[r2SCAN+rVV10] AgAlCd2Se4 [I-42m]: me* in the ab plane = 0.14 m_e, electron effective mass along the c axis = 0.14 m_e